Computed values

SnSi3CGe3 (space group P3m1) / PBEsol / bulk modulus: 88 GPa
rhombohedral Hg₄SeTe₃ (space group R3̄m) / PBEsol (remark: doubtful) / density of states within about 0.2 eV of the Fermi level: 0.518 states/eV per atom